{"formula": "ordered Hf0.75Zr0.25(11-21) surface", "sg": "#194", "xc": "r2SCAN", "surface energy [J/m²]": 2.10}
{"formula": "BeMgGe2As4", "sg": "#82", "xc": "r2SCAN", "lattice thermal conductivity in its best direction at 300 K by the Boltzmann equation in r2SCAN [W/(m K)]": 22.83}